With r2SCAN+rVV10, we obtain for CdSnSbAs (I212121) (at 600 K) an intragrain lattice thermal conductivity along a for a grain size of 100 nm of 1.2 W/m-K, a lattice thermal conductivity along the b axis within a single 100 nm grain of 1.3 W/m-K and a c-axis κph within one 100 nm crystallite of 1.1 W/m-K. Calculations on holes in the valence band of perovskite CaHfS3 with HSE06 + SOC yield a 300 K Seebeck coefficient when doped to 1e+18 carriers per cubic centimeter of 412 μV K⁻¹, a 300 K Seebeck coefficient when doped to 1e+19 carriers per cubic centimeter of 224 μV K⁻¹, a 300 K Seebeck coefficient when doped to 1e+20 carriers per cubic centimeter of 97 μV K⁻¹ and a 300 K Seebeck coefficient when doped to 1e+21 carriers per cubic centimeter of 53 μV K⁻¹. With r2SCAN+U and HSE06, we obtain for double perovskite NiMnSc2O6 an ε_inf of 5.54, a phonon contribution to the static permittivity of 14.7, a refractive index of 2.35, a birefringence δ of 0.076, an optical reflectivity at photon energies below Eg of 0.163 and an electronic polarisability of 14.2 Å³ per formula unit. With DFT-r2SCAN, we obtain for LaY3V4O16 (C222) a V–O nearest-neighbor distance of 1.70 Å, an Y–O nearest-neighbor distance of 2.28 Å and a La–O nearest-neighbor distance of 2.44 Å. Calculations on Ba2GaSnP (P21/m) with r2SCAN + SOC (remark: The undoped crystal's own electrons and holes change the coefficient by 10 μV/K or more up to 10¹⁹ per cm³ at 300 K, up to 10²⁰ at 600 K and up to 10²⁰ at 900 K, and the second set's often at heavier doping and lower temperature too. Those values hang on the gap, and on giving electrons and holes the same relaxation time. r2SCAN usually makes a gap too narrow. HSE06 gives these bands a gap of 0.25 eV) yield an undoped σ/τ along the least conducting axis at 300 K of 0.31 ×10¹⁸ per Ω m s, an undoped σ/τ along the least conducting axis at 600 K of 1.2 ×10¹⁸ per Ω m s and an undoped σ/τ along the least conducting axis at 900 K of 2.2 ×10¹⁸ per Ω m s. Calculations on holes in the valence band of Ca2PtSnO6 (P21/c) with r2SCAN + SOC yield a 600 K Seebeck coefficient when doped to 1e+18 carriers per cubic centimeter of 688 μV K⁻¹, a 600 K Seebeck coefficient when doped to 1e+19 carriers per cubic centimeter of 491 μV K⁻¹, a 600 K Seebeck coefficient when doped to 1e+20 carriers per cubic centimeter of 296 μV K⁻¹ and a 600 K Seebeck coefficient when doped to 1e+21 carriers per cubic centimeter of 125 μV K⁻¹. Calculations on Hg2ZnSe3 (Cc) with r2SCAN+rVV10 (remark: may be too low, without LO-TO splitting) yield a phonon cut-off frequency ν_max of 217 1/cm. Calculations on YAu (Cmcm) with DFT-r2SCAN yield an rms displacement of Y along the a axis at 298 K of 0.093 Å, a b-axis RMS displacement of Y at 298 K of 0.093 Å, a √⟨u_c²⟩ of Y at 298 K of 0.095 Å, an rms displacement of Au along the a axis at 298 K of 0.107 Å, a b-axis RMS displacement of Au at 298 K of 0.095 Å and a √⟨u_c²⟩ of Au at 298 K of 0.088 Å. Calculations on NaCa2Al2(PO4)2(OH)F4·2H2O (P21/m) with DFT-r2SCAN yield an rms displacement of P along the a axis at 298 K of 0.070 Å, a b-axis RMS displacement of P at 298 K of 0.068 Å, a √⟨u_c²⟩ of P at 298 K of 0.065 Å, an rms displacement of O along the a axis at 298 K of 0.093 Å, a b-axis RMS displacement of O at 298 K of 0.087 Å and a √⟨u_c²⟩ of O at 298 K of 0.089 Å. With r2SCAN+rVV10, we obtain for Nb2PtSe2S4 (C2/m) an rms displacement of Se along the a axis at 298 K of 0.099 Å, a b-axis RMS displacement of Se at 298 K of 0.081 Å, a √⟨u_c²⟩ of Se at 298 K of 0.094 Å, an rms displacement of S along the a axis at 298 K of 0.096 Å, a b-axis RMS displacement of S at 298 K of 0.089 Å and a √⟨u_c²⟩ of S at 298 K of 0.090 Å. Calculations on CaIn2Se4 (Cccm) (at T = 600 K) with r2SCAN+rVV10 yield a median velocity of phonons carrying heat along the best-conducting direction of 1.5 km s⁻¹ and a median phonon lifetime (heat-carrying modes, κ_max direction) of 3.0 ps. Calculations on YZnPO (R-3m) (at T = 300 K) with DFT-r2SCAN yield a phonon frequency below which 50% of the heat is carried of 59 1/cm and a phonon frequency below which 90% of the heat is carried of 132 1/cm. With r2SCAN+U, we obtain for BaSr4Fe5O15 (P4/mmm) (remark: without LO-TO splitting) a top zone-centre optical mode of 536 1/cm. With r2SCAN+U, we obtain for Y3CrO6 (R-3) (at T = 300 K) a phonon thermal conductivity of 13 W/m-K, a phonon thermal conductivity of the isotopically pure crystal of 13 W/m-K, a κ_lat (grain size 100 nm) of 6.6 W/m-K, a phonon thermal diffusivity Dph of 5.5 mm²/s, an isochoric heat capacity per unit volume of 2.43 MJ/(m³ K) and an anharmonic linewidth/frequency (heat-capacity-weighted, %) of 1.1. Calculations on SrCaAs2 (P-62m) with r2SCAN + SOC (remark: The undoped crystal's own electrons and holes change the coefficient by 10 μV/K or more up to 10¹⁸ per cm³ at 300 K, up to 10¹⁹ at 600 K and up to 10²⁰ at 900 K, and the second set's often at heavier doping and lower temperature too. Those values, of which some even have their sign reversed, hang on the gap, and on giving electrons and holes the same relaxation time. r2SCAN usually makes a gap too narrow. HSE06 gives these bands a gap of 0.57 eV) yield an intrinsic Seebeck coefficient at 300 K of -316 μV K⁻¹, an intrinsic Seebeck coefficient at 600 K of -220 μV K⁻¹ and an intrinsic Seebeck coefficient at 900 K of -183 μV K⁻¹. Calculations on K2SiAs2 (Ibam) with r2SCAN + SOC yield a σa/τ (undoped, 900 K) of 0.0014 ×10¹⁸ per Ω m s, a conductivity-to-relaxation-time ratio (undoped, b direction, 900 K) of 0.00092 ×10¹⁸ per Ω m s and a relaxation-time-normalized electrical conductivity of the undoped crystal parallel to the c axis at 900 K of 0.0056 ×10¹⁸ per Ω m s.